According to HSE06 ΔSCF on r²SCAN geometries, an O atom (neighbours Ga at 1.85 Å (which has 5 O), In at 2.09 Å (6 O), In at 2.11 Å (5 O); 2.78 Å from the defect) at an O vacancy holding two H (charge 0; as two H on metals; the missing O was bonded to 2 In and 2 Zn; nearest metals Zn at 1.8 Å, Zn at 2.0 Å, In at 2.2 Å, Ga at 3.4 Å and Ga at 3.5 Å) in a-InGaZnO4 (cooling rate 270 K/ps) (remark: not checked against measurements; a learned potential made the glass; includes a lasting rearrangement of the glass) has an O 1s BE shift vs. mean O BE of the defect-free film of -0.78 eV.